Simulation summary

When a C atom (in C2H5Al; bonded to 3 H and C) of the adsorbed product of the step O-H* + O-AlEt2* → (O)2AlEt* + C2H6 (earlier: AlEt3 monomer binds at O-H and loses Et as C2H6) on non-crystalline Ta₂O₅ carrying 4.7 OH per nm² of surface (coverage 0.79 per nm²) is calculated with r²SCAN ΔSCF on r²SCAN+rVV10 geometries (remark: its lab check passed, but had no case like this; one small patch, and a learned potential made the glass; the surface is metastable, as it has a lower form; the product may have lower forms), the core-level C 1s binding energy (from the vacuum level of the adsorbate-free surface, calibrated to one measured line) is 289.06 eV.